DFT results

At the DFT-r2SCAN level, Fe₂Si₂Tm in I4/mmm, #139 shows a states at the Fermi level of 0.29 per eV per atom.
According to r²SCAN+rVV10, Cs₂PuTe₆U₂ in C2/m, #12 has a magnetisation of 0.24 T.
At the r²SCAN + spin-orbit coupling level, C₆H₈Br₂HgN₂ in P1̄, #2 shows a valence spin splitting of 0.00 meV, a valence spin splitting coefficient α of 0.00 eV Å, a conduction spin splitting of 0.00 meV and a conduction spin splitting coefficient α of 0.00 eV Å.
According to DFT-r2SCAN, Au₃La₃Pt₂ in Cmcm, #63 has a mean Bader basin volume (La) of 21.5 Å³, a mean Bader basin volume (Pt) of 24.9 Å³ and a mean Bader basin volume (Au) of 26.4 Å³.
According to DFT-r2SCAN, Al₃IrSc₆ in P2₁/m, #11 has a volume of 19.8 Å³ per atom.
According to GW (G₀W₀@r²SCAN), Na3Sc(BO3)2 in P21/c has a calculated band gap of 6.88 eV.
According to DFT-r2SCAN, C₂GeHf₃ in P6₃/mmc, #194 has a bulk modulus of 185 GPa.
According to DFT-r2SCAN, BCuNi₃Sc in P6/mmm, #191 has a colour CIELAB (L*) of 81, a colour CIELAB (a*) of 3, a colour CIELAB (b*) of 8 and a colour CIELAB (C*) of 9.
At the DFT-r2SCAN level, LiEuPS4 in I41/acd shows a field gradient Vzz (Li) of -0.019 ×10²¹ V/m², a field gradient's asymmetry (Li) of 0.26, a quadrupole coupling size (Li) of 0.019 MHz, a highest NQR line (Li) of 0.009 MHz, a field gradient Vzz (P) of 0.44 ×10²¹ V/m² and a field gradient's asymmetry (P) of 0.76.
According to r²SCAN+rVV10, InSe₄Y₅ in I4/m, #87 has an absorption of a small sphere in water (400 to 700 nm) of 24 μm²/μm³ and an absorption of a small sphere in water (700 to 1350 nm) of 10 μm²/μm³.
At the r²SCAN+rVV10 level, Ta₂Te₃ in P2₁/m, #11 shows a wavelength (dip in reflectance) of 520 nm and a reflectance (dip in reflectance) of 35 %.
According to DFT-r2SCAN, CHf₂ in Fd3̄m, #227 has an interband ε2 (0.5 eV) of 21, an interband ε2 (0.75 eV) of 53, an interband ε2 (1 eV) of 38, an interband ε2 (1.25 eV) of 31, an interband ε2 (1.5 eV) of 24 and an interband ε2 (2 eV) of 16.
At the r²SCAN+rVV10 level, C₈H₉Cl₂NO₄ in P1̄, #2 shows a bulk over shear modulus of 1.89, a longitudinal sound speed of 3.83 km/s, a transverse sound speed of 2.14 km/s, a mean sound speed of 2.38 km/s, a Debye temperature of 327 K and a minimum lattice thermal conductivity of 0.96 W/(m K).
At the DFT-r2SCAN level, IO₈Rb₃Sr₃ in R3̄m, #166 shows a hole mass (in the ab plane) of 1.9 m_e and a hole mass (along c) of 2.6 m_e.
According to DFT-r2SCAN, BaGa₇Zn₅ in Imm2, #44 has an interband ε2 (3 eV) of 11 and an interband ε2 (5 eV) of 2.4.
At the r²SCAN shifted to the HSE06 gap level, BaLi₃N₃Re in R3̄, #148 shows a refractive index at 589 nm (across c) of 2.57 and a refractive index at 589 nm (along c) of 3.10.